ZrW3Tc4 (Im-3m) | GGA-PBEsol | logarithmic mean energy of the phonons that couple: 17.3 meV | London penetration depth without defects: 42 nm | coherence length without defects: 80 nm | spread of the superconducting gap over the Fermi surface: 60 % | product of λ and the phonons' mean square energy: 264 meV²
NiAs-type titanium(II) sulfide | GGA-PBEsol | logarithmic mean energy of the phonons that couple: 24.1 meV | London penetration depth without defects: 70 nm | coherence length without defects: 374 nm | product of λ and the phonons' mean square energy: 370 meV²
tetragonal InTaTi$_{2}$ (P4/mmm, tetragonal) | GGA-PBEsol | logarithmic mean energy of the phonons that couple: 14.4 meV | London penetration depth without defects: 56 nm | coherence length without defects: 217 nm | spread of the superconducting gap over the Fermi surface: 48 % | product of λ and the phonons' mean square energy: 181 meV²
tetragonal BaRaSb (I4/mmm, tetragonal) | GGA-PBEsol | logarithmic mean energy of the phonons that couple: 6.0 meV | London penetration depth without defects: 115 nm | coherence length without defects: 291 nm | spread of the superconducting gap over the Fermi surface: 121 % | product of λ and the phonons' mean square energy: 28 meV²
trigonal Y$_{2}$NaPo$_{3}$ (P$\bar{3}$m1, trigonal) | GGA-PBEsol | logarithmic mean energy of the phonons that couple: 8.0 meV | product of λ and the phonons' mean square energy: 41 meV²
hexagonal CuLa$_{2}$Si$_{3}$ (P$\bar{6}$m2, hexagonal) | GGA-PBEsol | logarithmic mean energy of the phonons that couple: 19.1 meV | London penetration depth without defects: 66 nm | coherence length without defects: 425 nm | spread of the superconducting gap over the Fermi surface: 62 % | product of λ and the phonons' mean square energy: 307 meV²
Ti2NbC3 (P63/mmc) | GGA-PBEsol | logarithmic mean energy of the phonons that couple: 36.2 meV | London penetration depth without defects: 77 nm | coherence length without defects: 20 nm | spread of the superconducting gap over the Fermi surface: 31 % | product of λ and the phonons' mean square energy: 1691 meV²
cubic Be$_{2}$Cu (Fd$\bar{3}$m, cubic) | GGA-PBEsol | logarithmic mean energy of the phonons that couple: 37.7 meV | product of λ and the phonons' mean square energy: 428 meV²
AcTh2BiSb2 (P-3m1) | GGA-PBEsol | logarithmic mean energy of the phonons that couple: 9.5 meV | product of λ and the phonons' mean square energy: 33 meV²
cubic silicon phosphide (Fm$\bar{3}$m, cubic) | GGA-PBEsol | logarithmic mean energy of the phonons that couple: 26.9 meV | London penetration depth without defects: 24 nm | coherence length without defects: 308 nm | spread of the superconducting gap over the Fermi surface: 29 % | product of λ and the phonons' mean square energy: 484 meV²
trigonal CuAc$_{2}$ (P$\bar{3}$m1, trigonal) | GGA-PBEsol | logarithmic mean energy of the phonons that couple: 5.7 meV | London penetration depth without defects: 90 nm | coherence length without defects: 63 nm | spread of the superconducting gap over the Fermi surface: 43 % | product of λ and the phonons' mean square energy: 44 meV²
AuCu3-type Ga$_{3}$Lu | GGA-PBEsol | logarithmic mean energy of the phonons that couple: 13.1 meV | London penetration depth without defects: 33 nm | coherence length without defects: 552 nm | spread of the superconducting gap over the Fermi surface: 24 % | product of λ and the phonons' mean square energy: 126 meV²
cubic Au$_{4}$CaNa (F$\bar{4}$3m, cubic) | GGA-PBEsol | logarithmic mean energy of the phonons that couple: 8.1 meV | product of λ and the phonons' mean square energy: 27 meV²
ScZrBeAl3 (R-3m) | GGA-PBEsol | logarithmic mean energy of the phonons that couple: 25.8 meV | London penetration depth without defects: 87 nm | coherence length without defects: 1096 nm | product of λ and the phonons' mean square energy: 318 meV²
hexagonal BiRuZr$_{6}$Se (P$\bar{6}$, hexagonal) | r²SCAN | logarithmic mean energy of the phonons that couple: 12.9 meV | London penetration depth without defects in r2SCAN: 78 nm | coherence length without defects in r2SCAN: 124 nm | spread of the superconducting gap over the Fermi surface in r2SCAN: 41 % | product of λ and the phonons' mean square energy in r2SCAN: 142 meV²
Pd6SiAs2 (P-62m) | GGA-PBEsol | logarithmic mean energy of the phonons that couple: 10.5 meV | London penetration depth without defects: 59 nm | coherence length without defects: 821 nm | product of λ and the phonons' mean square energy: 100 meV²